Calculated properties

At the r²SCAN level, a small electron polaron in AgCu₂PS₄ (space group I-42m, tetragonal) (remark: no self-trapped carrier was found) shows a polaron binding energy of 0.00 eV.
At the r²SCAN level, a self-localized hole in α-zinc metaphosphate (space group C2/c, monoclinic) shows a polaron binding energy of 0.80 eV, a level position above the VBM of 2.39 eV, a lattice distortion energy of 1.59 eV and a hopping barrier of 0.28 eV.
At the r²SCAN level, a self-trapped electron in YMo2SbO9 (space group C2/c) shows a polaron binding energy of 0.73 eV, a depth of the level below the bottom of the conduction band of 1.78 eV, a lattice distortion energy of 1.05 eV and a hopping barrier of 0.36 eV.
According to r²SCAN, a small electron polaron in sillenite-type Bi₁₂GeO₂₀ (remark: no self-trapped carrier was found) has a polaron binding energy of 0.00 eV.
At the r2SCAN+rVV10 level, a self-trapped hole in BaZnSnS4 (space group Fdd2) shows a polaron binding energy of 0.15 eV, a level position above the VBM of 0.77 eV and a lattice distortion energy of 0.62 eV.
At the r²SCAN level, a self-localized hole in O₆P₂Pt (space group Pmna, orthorhombic) shows a polaron binding energy of 0.35 eV, a level position above the VBM of 0.95 eV, a lattice distortion energy of 0.60 eV and a hopping barrier of 0.10 eV.
At the r²SCAN level, a self-localized hole in monosodium phosphoramidate (NaPO₃NH₃) (space group P6₃, hexagonal) shows a polaron binding energy of 0.96 eV, a level position above the VBM of 2.28 eV and a lattice distortion energy of 1.32 eV.
According to r²SCAN, a small electron polaron in Ca₆GaN₅ (space group P6₃/mcm, hexagonal) (remark: no self-trapped carrier was found) has a polaron binding energy of 0.00 eV.
At the r²SCAN level, a self-localized hole in B₂CaGeO₆ (space group R-3, rhombohedral) shows a polaron binding energy of 0.85 eV, a level position above the VBM of 2.22 eV, a lattice distortion energy of 1.37 eV and a hopping barrier of 0.06 eV.
At the r²SCAN level, a self-localized hole in Bi₆O₁₈TeTi₃ (space group P1, triclinic) shows a polaron binding energy of 0.45 eV, a level position above the VBM of 1.13 eV, a lattice distortion energy of 0.68 eV and a hopping barrier of 0.19 eV.
According to r²SCAN, a self-localized hole in Ag₂AlGaS₄ (space group I-4, tetragonal) (remark: no self-trapped carrier was found) has a polaron binding energy of 0.00 eV.
At the r²SCAN level, a self-localized hole in AlCaFO₄Si (space group C2/c, monoclinic) shows a polaron binding energy of 0.91 eV, a level position above the VBM of 2.40 eV, a lattice distortion energy of 1.49 eV and a hopping barrier of 0.31 eV.
At the r2SCAN+rVV10 level, a self-localized hole in perovskite barium zirconium sulfide (space group Pnma, orthorhombic) shows a polaron binding energy of 0.04 eV.
According to r²SCAN, a self-localized hole in sodium thioarsenite (Na₃AsS₃) (space group P2₁3, cubic) has a polaron binding energy of 0.67 eV, a level position above the VBM of 1.53 eV, a lattice distortion energy of 0.86 eV and a hopping barrier of 0.27 eV.
According to r²SCAN, a small electron polaron in B₂O₅Pb₂ (space group P1, triclinic) has a polaron binding energy of 0.18 eV, a depth of the level below the bottom of the conduction band of 1.09 eV and a lattice distortion energy of 0.91 eV.
According to r²SCAN, a small electron polaron in PtSnTe (space group Pca2₁, orthorhombic) (remark: no self-trapped carrier was found) has a polaron binding energy of 0.00 eV.
According to r²SCAN, a self-localized hole in topaz-type Al₂F₂GeO₄ has a polaron binding energy of 0.92 eV, a level position above the VBM of 2.44 eV, a lattice distortion energy of 1.52 eV and a hopping barrier of 0.41 eV.
At the r²SCAN level, a self-localized hole in monoclinic strontium zinc tungstate (remark: The perfect crystal gains by a distortion that a defect or a carrier set off in another calculation, so it is probably unstable at 0 K, and these numbers are for the undistorted form) shows a polaron binding energy of 0.48 eV, a level position above the VBM of 1.76 eV and a lattice distortion energy of 1.28 eV.
According to r2SCAN+rVV10, a self-localized hole in sulvanite-type copper tantalum telluride (remark: no self-trapped carrier was found) has a polaron binding energy of 0.00 eV.
At the r2SCAN+rVV10 level, a self-localized hole in Ag₂CdS₃SeSn (space group Cm, monoclinic) (remark: no self-trapped carrier was found) shows a polaron binding energy of 0.00 eV.
At the r2SCAN+rVV10 level, a self-trapped electron in Zn2P2S6 (space group C2/m) shows a polaron binding energy of 0.33 eV, a depth of the level below the bottom of the conduction band of 1.38 eV, a lattice distortion energy of 1.05 eV and a hopping barrier of 0.33 eV.
At the r²SCAN level, a self-localized hole in FO₃ScTe (space group Pnna, orthorhombic) shows a polaron binding energy of 0.59 eV, a level position above the VBM of 1.81 eV, a lattice distortion energy of 1.22 eV and a hopping barrier of 0.13 eV.
According to r2SCAN+rVV10, a self-trapped electron in C10H6N2O4 (space group P-1) (remark: the carrier may be free) has a polaron binding energy of 0.10 eV, a depth of the level below the bottom of the conduction band of 0.34 eV and a lattice distortion energy of 0.24 eV.
At the r²SCAN level, a self-localized hole in CdCuGaS₃ (space group Cm, monoclinic) (remark: no self-trapped carrier was found) shows a polaron binding energy of 0.00 eV.
At the r²SCAN level, a self-trapped hole in NaNdTiO4 (space group P4/nmm) (remark: The perfect crystal gains by a distortion that a defect or a carrier set off in another calculation, so it is probably unstable at 0 K, and these numbers are for the undistorted form) shows a polaron binding energy of 0.51 eV, a level position above the VBM of 1.64 eV, a lattice distortion energy of 1.13 eV and a hopping barrier of 0.06 eV.
At the r²SCAN level, a self-localized hole in Li₄P₂Sr (space group R-3m, rhombohedral) (remark: no self-trapped carrier was found) shows a polaron binding energy of 0.00 eV.
According to r²SCAN, a self-trapped electron in MgSnN2 (space group Pna21) (remark: no self-trapped carrier was found) has a polaron binding energy of 0.00 eV.
According to r2SCAN+rVV10, a self-localized hole in 2H-tungsten ditelluride (remark: no self-trapped carrier was found) has a polaron binding energy of 0.00 eV.
At the r2SCAN+rVV10 level, a self-localized hole in BaP₄Te₂ (space group Pnma, orthorhombic) (remark: no self-trapped carrier was found) shows a polaron binding energy of 0.00 eV.
According to r²SCAN, a small electron polaron in double perovskite O₆SbSr₂Y has a polaron binding energy of 0.75 eV, a depth of the level below the bottom of the conduction band of 2.24 eV, a lattice distortion energy of 1.49 eV and a hopping barrier of 0.54 eV.
At the r²SCAN level, a small electron polaron in CuKS₃Zr (space group Cmcm, orthorhombic) (remark: no self-trapped carrier was found) shows a polaron binding energy of 0.00 eV.
At the r2SCAN+rVV10 level, a small electron polaron in HgMg₃Te₄ (space group P-43m, cubic) (remark: no self-trapped carrier was found) shows a polaron binding energy of 0.00 eV.